| compound | symmetry | method | result |
|---|---|---|---|
| Ag3PdLa3 | No. 44 | r2SCAN | second-order elastic constant C11 55.7 GPa; second-order elastic constant C12 42.0 GPa; second-order elastic constant C13 41.5 GPa; second-order elastic constant C22 85.8 GPa; second-order elastic constant C23 54.9 GPa; second-order elastic constant C33 82.0 GPa |
| AlBa2Ge3 | No. 69 | r2SCAN | calculated E_gap 0.0 eV |
| CoDyC2 | No. 38 | r2SCAN | G 105 GPa; Young's modulus 264 GPa; Poisson's ratio 0.26; density 8.61 g/cc; bulk modulus 175 GPa; A^U 0.42 |
| Pd9Nb2Y | No. 139 | r2SCAN | Y 4d electron count per atom (filled states) 2.0; yttrium 4d band centre (filled states only, Fermi level at zero) -2.62 eV; Nb 4d electron count per atom (filled states) 4.0; niobium 4d band centre (filled states only, Fermi level at zero) -3.00 eV; Pd 4d electron count per atom (filled states) 9.2; palladium 4d band centre (filled states only, Fermi level at zero) -3.15 eV |
| Cs3Ge9N2H6 | No. 14 | r2SCAN | nearest-neighbour bond length d(N–H) 1.02 Å; first-neighbor distance r(Ge–Ge) 2.47 Å; nearest-neighbour bond length d(Cs–N) 3.26 Å; nearest-neighbour bond length d(Cs–Ge) 3.70 Å |
| La3Co2Si2N3 | I4/mmm | r2SCAN | electric field gradient (EFG) Vzz at cobalt nuclei -1.01 ×10²¹ V/m²; quadrupole asymmetry parameter for cobalt 0.00; Co NQCC (absolute value) 10.3 MHz; highest pure quadrupole resonance frequency of cobalt 2.20 MHz; electric field gradient (EFG) Vzz at silicon nuclei -0.99 ×10²¹ V/m²; quadrupole asymmetry parameter for silicon 0.00 |
| Ga2Ba4Te2S5 | No. 127 | r2SCAN+rVV10 | bulk modulus B0 42 GPa |
| Ca2RhSi3 | Fmmm | r2SCAN | DOS at the Fermi level 0.52 per eV per atom |
| K2Am2Ti3O10 | Fmm2 | r2SCAN | magnitude of the Am spin magnetic moment with spin-orbit coupling 5.42 μ_B; net μ_spin (SOC) 11.68 μB per formula unit |
| AlPd5Y3 | No. 74 | r2SCAN | Fermi-level DOS projected onto Y 4d orbitals (per eV per Y atom) 0.77; Fermi-level DOS projected onto Pd 4d orbitals (per eV per Pd atom) 0.15; Fermi-level DOS projected onto Al 3p orbitals (per eV per Al atom) 0.59 |
| C15H11FO | Cc | r2SCAN+rVV10 | calculated smallest direct band-gap energy Eg,dir 2.59 eV |
| Ba2BiAs2 | Immm | r2SCAN+rVV10 | σ_abs/V for a small spherical nanoparticle in water at λ = 400–700 nm 15 μm²/μm³; σ_abs/V for a small spherical nanoparticle in water at λ = 700–1350 nm 4.4 μm²/μm³ |
| KZnBH4Cl2 | No. 11 | r2SCAN + SOC | spin-orbit-induced spin splitting in the valence band 0.00 meV; VB spin-splitting coefficient α 0.00 eV Å; conduction-band spin splitting 0.00 meV; CB spin-splitting coefficient α 0.00 eV Å |
| NiMnSrAs2 | No. 119 | r2SCAN | volume scaling exponent of the magnetic moment 0.93; bulk modulus 58.8 GPa |
| AlKP2S6 | No. 43 | r2SCAN+rVV10 | density of states effective mass for electrons 0.82 m_e; conduction-band effective DOS at 300 K 1.8e+19 cm^-3; CB1–CB2 separation 0.66 eV; hole eff. mass 2.9 m_e; m*_DOS,h 6.9 m_e; Nv at 300 K 4.6e+20 cm^-3 |
| SnK2As2Se6 | No. 147 | r2SCAN+rVV10 | nearest-neighbour bond length d(As–Se) 2.40 Å; nearest-neighbour bond length d(Sn–Se) 2.71 Å; nearest-neighbour bond length d(K–Se) 3.30 Å |